Calculated properties

| compound | space group | case | functional | density of states within about 0.2 eV of the Fermi level [states/eV per atom] |
|---|---|---|---|---|
| cadmium monoxide | - | (110)-oriented film, ~11 Å thick, outermost Cd replaced by Hg | MS0 | 0.138 |
| VCr5 | Cmmm | (010) surface, 12.0 Å film | DFT (PBEsol) | 0.788 |